First-principles data

With DFT (r2SCAN), we obtain for InP (F-43m) with Si on 6.25% of the P sites (1.2×10²¹ cm⁻³) (periodic array of neutral dopants, at the undoped r2SCAN+rVV10 lattice, no spin-orbit coupling) (remark: the same calculation in HSE06 missed its lab check) a calculated doping-induced band gap change between the host-like band edges of -0.063 eV.

Calculations on the β polymorph of Ga2O3 (C2/m) with 9.5×10²⁰ fluorine atoms per cm³ in place of 1.67% of its oxygen atoms (ordered neutral dopants, 3 Ga neighbors (1 tetrahedral), undoped-host lattice (r2SCAN), site sym. m, w/o SOC) with TASK on r²SCAN geometries (remark: the same calculation in HSE06 missed its lab check; another form is close in energy, and other methods may prefer it) yield a calculated doping-induced band gap change between the host-like band edges of -0.077 eV.

Calculations on 3C-SiC (F-43m) with Sb on 1.56% of the Si sites (7.6×10²⁰ cm⁻³) (periodic array of neutral dopants, at the undoped r2SCAN lattice, no spin-orbit coupling) with HSE06 on r²SCAN geometries (remark: this method missed its lab check) yield a calculated doping-induced band gap change between the host-like band edges of -0.042 eV.

With HSE06 on r²SCAN+rVV10 geometries, we obtain for 2H-phase WS2 (P63/mmc) with 3.12% Nb-for-W substitution (dopant concentration 5.7×10²⁰ cm⁻³) (layered bulk, neutral dopants in a periodic supercell, undoped r2SCAN+rVV10 lattice parameters, without SOC) (remark: this method missed its lab check) a calculated doping-induced band gap change between the host-like band edges of -0.087 eV.

Calculations on Mg-doped GaAs (F-43m, 6.25% of Ga sites substituted, 1.4×10²¹ cm⁻³) (non-SOC calculation, ordered array of neutral impurities, host at its undoped r2SCAN lattice constants) with DFT (r2SCAN) (remark: the same calculation in HSE06 missed its lab check) yield a calculated doping-induced band gap change between the host-like band edges of 0.095 eV.

With LAK on r²SCAN geometries, we obtain for diamond (Fd-3m) with N on 0.781% of the C sites (1.4×10²¹ cm⁻³) (periodic array of neutral dopants, at the undoped r2SCAN lattice, site symmetry 3m, no spin-orbit coupling) (remark: not checked against measurements; other states lie between the host-like edges) a calculated doping-induced band gap change between the host-like band edges of -0.060 eV.

With HSE06 on r²SCAN geometries, we obtain for Ge-substituted In2O3 (Ia-3, 6.25% of the In sublattice, dopant concentration 1.9×10²¹ cm⁻³) (periodic neutral impurity centers of point group -3, first coordination shell of 6 O, pristine r2SCAN lattice vectors, non-SOC calculation) (remark: this method missed its lab check; another form is close in energy, and other methods may prefer it) a calculated doping-induced band gap change between the host-like band edges of -0.318 eV.

Calculations on 2H-WSe2 (P63/mmc) with Ta on 4.17% of the W sites (6.7×10²⁰ cm⁻³) (bulk layered crystal, periodic array of neutral dopants, at the undoped r2SCAN+rVV10 lattice, no spin-orbit coupling) with HSE06 on r²SCAN+rVV10 geometries (remark: this method missed its lab check) yield a calculated doping-induced band gap change between the host-like band edges of -0.070 eV.

With LAK on r²SCAN geometries, we obtain for heavily hydrogen-doped ZnO (P63mc, 2.78% of the oxygen replaced, 1.2×10²¹ dopant atoms/cm³) (neutral dopants in a periodic supercell, lattice constants fixed at the undoped r2SCAN values, 3m site symmetry, without SOC) (remark: the same calculation in HSE06 missed its lab check; another form is close in energy, and other methods may prefer it) a calculated doping-induced band gap change between the host-like band edges of 0.210 eV.

With DFT (r2SCAN), we obtain for ZnO (P63mc) with Ga on 2.78% of the Zn sites (1.2×10²¹ cm⁻³) (periodic array of neutral dopants, at the undoped r2SCAN lattice, no spin-orbit coupling) (remark: the same calculation in HSE06 missed its lab check) a calculated doping-induced band gap change between the host-like band edges of -0.065 eV.

With TASK on r²SCAN geometries, we obtain for R3m-phase InGaZnO4 doped on the Ga site at Ta/(Ta + Ga) = 25 at.% (3.1×10²¹ Ta atoms/cm³) (host crystal with unmixed Ga and Zn layers at its undoped r2SCAN lattice constants, regularly spaced neutral dopants, without spin-orbit effects) (remark: the same calculation in HSE06 missed its lab check) a calculated doping-induced band gap change between the host-like band edges of 0.102 eV.

With DFT (r2SCAN), we obtain for the β polymorph of Ga2O3 (C2/m) with 9.5×10²⁰ hafnium atoms per cm³ in place of 2.5% of its gallium atoms (ordered array of neutral impurities, 6 nearest-neighbor O, pure host's r2SCAN lattice, spin-orbit coupling neglected) (remark: the same calculation in HSE06 missed its lab check) a calculated doping-induced band gap change between the host-like band edges of 0.068 eV.

With LAK on r²SCAN geometries, we obtain for F-43m 3C-SiC with Al impurities filling 3.7% of the Si sites (N_Al = 1.8×10²¹ cm⁻³) (non-SOC calculation, ordered array of neutral impurities, host at its undoped r2SCAN lattice constants) (remark: the same calculation in HSE06 missed its lab check) a calculated doping-induced band gap change between the host-like band edges of -0.054 eV.

Calculations on β-Ga2O3 (C2/m) with Zr on 2.5% of the Ga sites (9.5×10²⁰ cm⁻³) (periodic array of neutral dopants, site beside 6 O, at the undoped r2SCAN lattice, no spin-orbit coupling) with LAK on r²SCAN geometries (remark: the same calculation in HSE06 missed its lab check) yield a calculated doping-induced band gap change between the host-like band edges of 0.085 eV.

With DFT (r2SCAN), we obtain for heavily selenium-doped GaN (P63mc, 2.78% of the nitrogen replaced, 1.2×10²¹ dopant atoms/cm³) (non-SOC calculation, ordered array of neutral impurities, host at its undoped r2SCAN lattice constants) (remark: the same calculation in HSE06 missed its lab check) a calculated doping-induced band gap change between the host-like band edges of -0.022 eV.

Calculations on Ge (Fd-3m) doped with 1.85 at.% substitutional Bi (8.1×10²⁰ cm⁻³) (periodically repeated neutral dopants, lattice constants fixed at the undoped r2SCAN values, no SOC, L-point conduction band edge) with LAK on r²SCAN geometries (remark: the same calculation in HSE06 missed its lab check) yield a calculated doping-induced band gap change between the host-like band edges of -0.064 eV.